Calculated properties

Crystal & Space group & Method & Remark & Result \\
\hline
copper cadmium zinc sulfide (Cu$_3$CdZn$_2$S$_6$) & P3m1 & PBEsol & without LO-TO splitting & highest-frequency Γ mode without LO–TO splitting 344 cm^-1 \\
Cd$_3$Pd$_3$Zn$_2$ intermetallic & Immm & PBEsol & - & transverse wave speed c$_T$ in a polycrystalline solid 2.040 km/s; Debye temperature from elastic wave velocities 271.6 K \\